At the r²SCAN level, orthorhombic MgPtAu in Cmcm shows a computed band gap with spin-orbit coupling of 0.00 eV.
According to r²SCAN, orthorhombic Ca2Pd4Si3 in Cmce has a volume of 17 Å³ per atom.
At the r²SCAN level, orthorhombic GaCrS3 in Pnma shows a bulk modulus of 43 GPa.
At the HSE level, triclinic NbSe2Br2 in P-1 shows a computed band gap of 1.9 eV.
At the r²SCAN level, hexagonal URuAl in P-62m shows a magnetisation of 0.45 T and a spin polarisation at Fermi level of 16 %.
At the r²SCAN+U level, triclinic Mn3OF5 in P-1 shows an electrons per atom (filled shells, Mn 3d) of 5.0, a band centre from the Fermi level (filled shells, Mn 3d) of -3.42 eV, an electrons per atom (filled shells, O 2p) of 5.1, a band centre from the Fermi level (filled shells, O 2p) of -3.66 eV, an electrons per atom (filled shells, F 2p) of 5.7 and a band centre from the Fermi level (filled shells, F 2p) of -5.68 eV.
At the r²SCAN level, orthorhombic LaBiRu2O7 in Imma shows a states at the Fermi level of 0.20 per eV per atom.
According to r²SCAN+rVV10, Tl5Nb2S4Br9 in Immm has a computed band gap of 1.9 eV.